Simulation summary

Formula & Symmetry & Case & Method & Result \\
\hline
Tl5RbCl5Br & Pmmm & - & GGA-PBE & longest Rb–neighbour distance in the first coordination sphere 3.349 Å \\
CsRbSiBrI5 & Imm2 & +1.6% biaxial strain in the (001) plane & r²SCAN & longest Rb–neighbour distance in the first coordination sphere 4.138 Å; lattice strain perpendicular to the (001) planes -1.732 % \\